First-principles data

## magnesium and silicon co-doped AlN, rocksalt phase, at 12.5% and 12.5% of the cation sites, respectively, fully relaxed, single Al36Mg6Si6N48 SQS
r2SCAN+rVV10 results
Al effective coordination number: 5.9
average first-shell bond length of Al: 2.019 Å
Si effective coordination number: 5.9
average first-shell bond length of Si: 1.936 Å
Mg effective coordination number: 5.9
average first-shell bond length of Mg: 2.096 Å

## a-InGaZnO4, O atom (bonded to 2 In and 1 Zn; 3.59 Å from the defect) at an O vacancy holding one H (charge -1; as H on metal; the missing O was bonded to 1 In, 2 Ga and 1 Zn; nearest metals Ga at 1.8 Å, Ga at 2.1 Å, In at 2.3 Å, Zn at 2.4 Å and In at 3.7 Å)
LAK on r2SCAN geometries results
remark: such values missed their lab check; a learned potential made the glass; metals trap two of the electrons, and in HSE06 such forms are almost never as stable as charge +1
C_Q (e²qQ/h) of ¹⁷O: 4.38 MHz

## HF on a free-standing MoSe2 monolayer, molecularly adsorbed at 0.66 per nm²
rev-vdW-DF2//r2SCAN+rVV10 results
remark: not checked against measurements
electronic adsorption energy ΔE_ads, exothermic negative: -0.14 eV

## neutral H atom interacting with a neutral Sn atom in vacuum, lowest state found, E(AB) − E(A) − E(B)
scalar-relativistic Hartree-Fock results
remark: not checked against measurements
interaction energy at a separation of 0.25 Å: 661.9 eV
interaction energy at a separation of 0.3 Å: 448.9 eV
interaction energy at a separation of 0.35 Å: 311.1 eV
interaction energy at a separation of 0.4 Å: 219.9 eV
interaction energy at a separation of 0.45 Å: 158.9 eV
interaction energy at a separation of 0.5 Å: 117.3 eV

## P42/nmc tetragonal ZrO2, Ca on 3.12% of cation sites, compensating O vacancies on 1.56% of O sites, epitaxially strained to the (111) plane of the polar phase at -1% biaxial strain, in its own lowest-energy orientation, single Zr31CaO63 SQS
DFT-r2SCAN results
remark: not checked against measurements
smallest of the three pseudocubic lattice parameters: 5.094 Å
length of the middle pseudocubic axis: 5.096 Å
max(apc, bpc, cpc): 5.215 Å

## substrate-free ZrO2 film 6 cation layers thick, cut parallel to the (001) plane of the tetragonal P42/nmc crystal, indexed with a = 3.6 Å, b = 3.6 Å, c = 5.2 Å, 2 × (O → NH) per 26 Å² on each surface
r2SCAN+rVV10 results
remark: not checked against measurements
specific surface energy (mean of both faces, relative to the crystal and free NH3 and H2O at 0 K): 3.1 J m-2
total energy referenced to the monoclinic (P21/c) bulk crystal and isolated NH3 and H2O at T = 0 K: 886.5 meV per cation
energy of the uncleaved crystal above the bulk monoclinic phase (space group P21/c): 60.9 meV per cation
surface functionalization energy per O replaced by NH (from the bare film, reactant NH3, byproduct H2O, negative if downhill): 1.147 eV

## In_Mo point defect in suspended monolayer 2H-MoS2
DFT-HSE06 results
lowest-energy charge state for a mid-gap Fermi level: 0.00 e
most positive stable charge state: 1 e
minimum stable defect charge q_min: -1 e

## isolated Mo adatom at the A-type step (square microfacet) of Ir(111)
transition-state theory on r2SCAN+rVV10 results
remark: this method missed its lab check on barriers
hop frequency per pathway on the terrace at 25 °C: 460 s⁻¹
hop frequency per pathway on the terrace at 100 °C: 45000 s⁻¹
hop frequency per pathway on the terrace at 250 °C: 8.4e+06 s⁻¹
hop frequency per pathway on the terrace at 400 °C: 1.5e+08 s⁻¹